First-principles data

According to HSE06, β-bismuth ferrite (No. 62) (remark: not the ground state) has a theoretical band gap of 1.99 eV. At the DD-r2SCANH level, KGaPbS4 (I-4) (on the lattice of KGaSnS4) shows a theoretical band gap of 3.18 eV.